Computed values

## HfTiSi4(110) [F222], 6.3 Å film
GGA-PBE results
remark: doubtful: it includes the strain energy of another functional's geometry
surface formation energy: 2.15 J m⁻²